Calculations on the (11-20) surface of MnSe (P63/mmc) (9.4 Å film) with LDA (remark: not the ground state) yield a theoretical bandgap energy of 0.00 eV. As measured, bulk MnSe (NaCl type, Fm-3m) has a band gap of 2.5 eV.

Calculations on a (11-20) film of MgZnIn (about 9 Å thick, with Al for the outermost In) with HSE12+SOC yield a theoretical bandgap energy of 0.00 eV.

Calculations on the (010) surface plane of beryllium copper gallium selenide (BeCuGaSe3) (Cm) (5.7-Å-thick slab) with PBEsol yield a theoretical bandgap energy of 0.76 eV.

Calculations on the (010) surface plane of cesium iridium fluoride (Cs3IrF6) (C2/m) (6.4-Å-thick slab) with HSEsol+SOC yield a theoretical bandgap energy of 2.79 eV.

Calculations on ordered Mg0.4Zn0.6Se0.8Te0.2(11-20) (R3m) (8.2-Å-thick slab) with HSE06 yield a theoretical bandgap energy of 2.96 eV.

Calculations on TaMo2Se3S3 (Cm) with vdW-DF2 yield a theoretical bandgap energy of 0.00 eV.

With HSE06, we obtain for intermetallic BaCa2Zn2Ga2 (R-3m) a theoretical bandgap energy of 0.00 eV.

Calculations on hafnium zirconium tantalum sulfide (HfZrTaS6) (P312) with HSE12s yield a theoretical bandgap energy of 0.00 eV.

With HSE06, we obtain for the (110) surface of MgPdAu6 (Fmmm) (11.7 Å film) a theoretical bandgap energy of 0.00 eV.

With PBEsol, we obtain for intermetallic V8Al(110) (I4/mmm) (12.6-Å-thick slab) a theoretical bandgap energy of 0.00 eV.

With r2SCAN+D3(BJ)-ATM, we obtain for La3Pd2Ag (R-3c) a theoretical bandgap energy of 0.00 eV.

With PBEsol, we obtain for the (100) surface plane of titanium rhodium silicide (TiRhSi) (Pnma) (9.3-Å-thick slab) a theoretical bandgap energy of 0.00 eV.

Calculations on the (110) surface plane of yttrium bismuth sulfide (Y5Bi4S) (I4/m) (6.8-Å-thick slab) with HSEsol yield a theoretical bandgap energy of 0.00 eV.

Calculations on the (101) surface of Ra2TeH2 (I4/mmm) (12.7 Å film) with HSEsol yield a theoretical bandgap energy of 2.30 eV.

Calculations on the (001) surface of B19 MoRh (Pmma) (14.3 Å film) with HISS yield a theoretical bandgap energy of 0.00 eV. Experimentally, bulk MoRh (phase not stated) has a band gap of 0 eV (a metal, no gap).

With HSE06, we obtain for intermetallic Y2RuNi (P4/mmm) a theoretical bandgap energy of 0.00 eV.